## Mg4In3Ga2, (110) film, about 8 Å thick (on the ordered crystal's own axes), with Cd for the outermost In
DFT-LDA results
work function Φ: 3.9 eV

## Ba2CuO4 in I4/mmm, (001) face, 6.4-Å-thick slab
r2SCAN meta-GGA results
work function Φ: 3.2 eV

## FeCo4Ni7 in P-1, (001) surface, 18.0 Å film
r2SCAN meta-GGA results
work function Φ: 5.0 eV

## SrPt2As2 in P21/c, (010) face, 6.7-Å-thick slab
r2SCAN meta-GGA results
work function Φ: 3.9 eV

## Mn3N, (11-20) film, thickness ≈ 8 Å, Re substituted for the outermost Mn
HISS results
remark: doubtful: this k-mesh is coarse for a metal
work function Φ: 4.7 eV

## V3Mo2Ru in Cmmm, (010) surface, 19.2 Å film
HSE06 hybrid DFT results
work function Φ: 4.6 eV

## U2SbN2 in P-3m1, (11-20) face, 7.6-Å-thick slab
GGA-PBEsol results
work function Φ: 3.3 eV

## MoPd3 in R-3m, (11-20) face, 8.2-Å-thick slab
r2SCAN meta-GGA results
work function Φ: 4.6 eV

## Mo3InS3 in P63/m, (0001) surface, 8.8 Å film
SCAN+rVV10 results
work function Φ: 4.6 eV

## Fe5Ni7 in C2/m, (100) surface, 10.5 Å film
r2SCAN meta-GGA results
work function Φ: 4.6 eV

## Sn3P4 in R-3m, (11-20) face, 6.1-Å-thick slab
AM05 results
work function Φ: 4.3 eV

## Y3Al in Pm-3m, (311) surface, 8.5 Å film
HSE12s results
work function Φ: 3.1 eV

## MgLaZnIn in F-43m, (110) face, 12.8-Å-thick slab
MS-B86bl results
work function Φ: 3.6 eV

## Y5Ir2 in C2/c, (001) face, 10.6-Å-thick slab
r²SCAN+SOC results
work function Φ: 3.2 eV

## NiAl5 in P-3m1, (10-10) face, 7.3-Å-thick slab
GGA-PBEsol results
work function Φ: 4.3 eV

## B2NP in P-4m2, (100) face, 7.2-Å-thick slab
DFT-LDA results
remark: doubtful
work function Φ: 5.1 eV